Simulation summary

HSE06 on r2SCAN geometries run on amorphous phase of InGaZnO4 (270 K/ps quench), O atom (bonded to 3 In and 1 Zn; 2.89 Å from the defect) at an O vacancy holding one H (charge +1; as H on metal; the missing O was bonded to 2 In and 2 Zn; nearest metals In at 1.9 Å, In at 2.4 Å, Zn at 2.8 Å, Zn at 2.8 Å and Zn at 3.0 Å) (remark: such values missed their lab check; a learned potential made the glass) finished: quadrupole coupling C_Q of ¹⁷O = -2.38 MHz